{"formula": "AgAuS", "sg": "Fddd", "case": "+2.4% biaxial strain in the (001) plane, other dimensions held", "xc": "DFT-PBEsol", "mean distance to the nearest neighbour [Å]": 2.444, "shortest distance from S to its first shell of neighbours [Å]": 2.322, "longest distance from S to its first shell of neighbours [Å]": 2.322}